DFT results

PBE0-D3(BJ) run on gas-phase reaction ReF → Re + F (remark: a ground state's spin is unsure) finished: R(Re-F_LG) in the reactant, LG = leaving group = 1.828 Å, total Wiberg-Mayer bond order to the leaving ligand = 0.93, inverse compliance constant of the breaking bond = 518 N/m, Bader charge of the leaving ligand in the reactant = -0.62 e, electronic dissociation energy to frozen fragments = 401 kJ mol⁻¹